Computed values

We ran r2SCAN on a Ga atom (with a share of the trapped electrons; neighbours O at 1.86, 1.86 and 1.94 Å; nearest metal Ga at 2.46 Å; 3.51 Å from the defect) at an O vacancy holding one H (charge -1; as H on metal; the missing O was bonded to 2 In and 2 Zn; nearest metals In at 2.0 Å, Zn at 2.0 Å, In at 2.5 Å, Zn at 2.8 Å and Ga at 3.6 Å) in amorphous InGaZnO4 (remark: a learned potential made the glass; it may ionize in a larger cell; metals trap two of the electrons, and in HSE06 such forms are almost never as stable as charge +1) and found that its additional s electron count in the atom's sphere compared with its defect-free value is 0.09.